Ag₂GeO₂F₂ (C2/m) was studied in r²SCAN, where its oxygen electric field gradient (V_zz) equals -8.41 ×10²¹ V/m², its O-site field-gradient asymmetry parameter equals 0.52, its magnitude of e²qQ/h at the O site equals 5.21 MHz, its frequency of the uppermost O NQR line equals 1.49 MHz, its fluorine electric field gradient (V_zz) equals 11.7 ×10²¹ V/m² and its F-site field-gradient asymmetry parameter equals 0.58.